Computed values

Compound & Space group & System & Theory & Magnetic moment [μB per atom] & expt. \\
\hline
cubic GaMn$_{3}$ & Fm$\bar{3}$m, #225 & +4.5% [110] uniaxial strain & DFT-PBE & 0.0 & GaMn3 (cubic D0_3, Fm-3m): saturation moment per atom = 0.133 μB (film, 300 K, on V-buffered MgO, possible atomic disorder) \\
FeSn & P6/mmm, #191 & same cell size and shape as FeGe & PW91 & 0.6 & - \\
AlMn & Pm$\bar{3}$m, #221 & - & DFT-PBE & 0.9 & - \\
O$_{6}$Pb$_{2}$SbV & Amm2, #38 & - & HSEsol & 0.2 & - \\
Ga$_{4}$Mn & Im$\bar{3}$m, #229 & +2.4% equibiaxial strain in (001) & DFT-r2SCAN & 0.0 & - \\
HfWTi2O8 & Cmmm & -3% uniaxial strain along [100], other dimensions held & HSEsol & 0.2 & - \\
CuRh & Pmma, #51 & - & DFT-r2SCAN & 0.5 & - \\
Fe$_{6}$NiPd & P4/mmm, #123 & -1.5% equibiaxial strain in (001) & DFT-r2SCAN & 2.3 & - \\
MnOTe & Imm2 & -1% biaxial strain in the (001) plane & DFT-PBE & 0.0 & - \\
Co4ZnPb & P-6m2 & - & optB88-vdW & 0.8 & - \\
ordered FeGe$_{0.5}$Si$_{0.5}$ & P$\bar{6}$m2, #187 & - & WC & 0.6 & FeGe0.5Si0.5 (alloy, cubic FeSi type, P213): saturation moment per atom = 0.1 μB (polycrystal, 5 K, spontaneous moment, SQUID magnetometry) \\
Ba3Cr2MoO9 & P63/mmc & - & PBE+U & 0.0 & - \\
Br$_{2}$CoCrS$_{2}$ & - & free-standing 2D crystal, biaxially strained in plane by -0.8% & DFT-PBEsol & 0.5 & - \\
La2RuAlO6 & I4/m & - & revTPSS & 0.1 & - \\
Fe5Pt2Ni3 & P4/mmm & -0.5% biaxial strain in the (001) plane & DFT-PBEsol & 1.6 & - \\
RuCu3 & Fm-3m & - & DFT-HSE06 & 0.5 & - \\
GdMn4B4 & P42/nmc & - & PBE+U & 0.2 & - \\
KNiTiF7 & Cmcm & - & PBE+U & 0.2 & - \\
Pb$_{2}$Pd$_{5}$V$_{3}$ & R$\bar{3}$m, #166 & - & DFT-PBE & 0.0 & - \\
CeCuZn & Imm2, #44 & - & SCAN & 0.2 & - \\
Ba$_{3}$CrO$_{9}$Ru$_{2}$ & P6$_{3}$/mmc, #194 & - & DFT-r2SCAN & 0.0 & - \\
MnFe2Ni3 & Pmmm & -3.6% biaxial strain in the (100) plane, other dimensions held & DFT-PBEsol & 1.2 & - \\
Na4AuVO5 & Cmcm & - & PBE+U & 0.1 & - \\
Al$_{2}$Mn$_{2}$PbSi & P4mm, #99 & spin-polarized, FM & DFT (LDA) & 0.5 & - \\